Ag4Te2S (space group C2/m) | r2SCAN | CIE L*: 69 | CIELAB a*: -1 | CIE 1976 b* coordinate: 4 | C* (CIELAB color): 4
KTl2LaBr6 (space group P21/c) | r2SCAN+rVV10 | NN La–Br separation: 2.94 angstrom | NN K–Br separation: 3.20 angstrom | NN Tl–Br separation: 3.22 angstrom
LaPt2Ga (space group Pnma) | r2SCAN | lanthanum electric field gradient (V_zz): -3.22 ×10²¹ V/m² | EFG asymmetry (La): 0.52 | magnitude of C_Q(La): 16.0 MHz | highest NQR transition frequency for La: 3.34 MHz | gallium electric field gradient (V_zz): 4.67 ×10²¹ V/m² | EFG asymmetry (Ga): 0.90
monoclinic Cu2GeS3 (space group Cc) | r2SCAN | occupied S 3p band centre relative to the VBM: -4.60 eV
Al2BaGaPd2 (space group Cmcm) | r2SCAN | interband ε_2 at 3 eV: 11 | interband ε_2 at 5 eV: 6.1
C12H12N2O3 (space group P-1) | r2SCAN+rVV10 | electron occupation of the 2p subshell per nitrogen atom: 2.7 | occupied N 2p band centre relative to the VBM: -7.07 eV
Cs2Ca2NpO6 (space group C2/m) | r2SCAN | calculated min. direct gap: 2.22 eV | calculated E_gap with SO coupling: 1.90 eV
ThReI (space group R-3m) | r2SCAN+rVV10 | ε′(633 nm): 10 | imaginary part of the dielectric function at 633 nm: 9.6
CoMgSi (space group Pnma) | r2SCAN | elastic stiffness C44: 65.3 GPa | elastic stiffness C55: 68.9 GPa | elastic stiffness C66: 58.3 GPa
CuRu4V3 (space group R-3m) | r2SCAN | NN V–Ru separation: 2.46 angstrom | NN Ru–Cu separation: 2.61 angstrom
Cl6MnPbSr (space group P-31c) | r2SCAN+U+rVV10 | formation energy relative to the convex hull: 62 meV per atom | theoretical density: 3.68 g cm⁻³ | energy of formation including the spin-orbit interaction: -1.863 eV per atom
C13H10BrN3O (space group P-1) | r2SCAN+rVV10 | average atomic basin volume of carbon from Bader analysis: 9.5 Å^3 | average atomic basin volume of hydrogen from Bader analysis: 6.2 Å^3 | average atomic basin volume of oxygen from Bader analysis: 18.3 Å^3 | average atomic basin volume of nitrogen from Bader analysis: 14.0 Å^3 | average atomic basin volume of bromine from Bader analysis: 35.1 Å^3
C8H20F6N4O6PRh2 (space group P-1) | r2SCAN+rVV10 | average atomic basin volume of fluorine from Bader analysis: 14.7 Å^3
Nb4Ti4Zn (space group I4/mmm) | r2SCAN | G-modulus: 44.2 GPa | modulus of elasticity: 120 GPa | negative ratio of transverse to axial strain: 0.36 | theoretical density: 6.84 g cm⁻³ | bulk modulus: 140 GPa | Ranganathan–Ostoja-Starzewski anisotropy index: 0.18
Ge12Pt4Y (space group Im-3) | r2SCAN | interband ε_2 at 0.5 eV: 107 | interband ε_2 at 0.75 eV: 73 | interband ε_2 at 1 eV: 52 | interband ε_2 at 1.25 eV: 27 | interband ε_2 at 1.5 eV: 15 | interband ε_2 at 2 eV: 15
CsSnSbI6 (space group P312) | r2SCAN+rVV10 | occupied Sb 5s band centre relative to the VBM: -8.27 eV | electron occupation of the 5p subshell per antimony atom: 2.4 | electron occupation of the 5p subshell per iodine atom: 5.3 | occupied I 5p band centre relative to the VBM: -1.73 eV
Y3Ni2In3 (space group P-62m) | r2SCAN | DOS(E_F): 0.64 per eV per atom
AgCl6Cs3Rb2 (space group C2/m) | r2SCAN+rVV10 shifted to the HSE06 gap | lowest photon energy with direct absorption coefficient α_dir ≥ 1 μm⁻¹: 5.91 eV | calculated absorption edge offset above E_g: 1.21 eV | lowest photon energy with direct absorption coefficient α_dir ≥ 10 μm⁻¹: 6.49 eV | direct optical absorption coefficient α at λ = 589 nm: 0.00 per μm | ideal solar conversion efficiency of a 0.5 micron thick PV cell without phonon-assisted absorption: 0.0 %
Al2Pd8Sn (space group C2/m) | r2SCAN | DOS(E_F): 0.38 per eV per atom
CaNPt (space group P4_2/mmc) | r2SCAN | average atomic basin volume of calcium from Bader analysis: 12.7 Å^3 | average atomic basin volume of platinum from Bader analysis: 25.0 Å^3 | average atomic basin volume of nitrogen from Bader analysis: 12.7 Å^3
KLaSe2 (space group R-3m) | r2SCAN+rVV10 | splitting of the top two valence bands: 0.00 eV
BaBiSe3 (space group P2_12_12_1) | r2SCAN+rVV10 | occupied Se 4p band centre relative to the VBM: -2.05 eV
As2GeRb2 (space group Ibam) | r2SCAN+rVV10 shifted to the HSE06 gap | index of refraction along a at a wavelength of 589 nm: 2.81 | index of refraction for b-polarized light (589 nm): 2.95 | refractive index at 589 nm for light polarized along c: 3.29
BaCs2O7P2 (space group P2_1/c) | r2SCAN | electron m* at 4° relative to the a–b plane normal: 0.43 m₀ | electron effective mass along b: 0.53 m₀ | effective mass of electrons at an angle of 4° to the crystallographic a axis: 0.55 m₀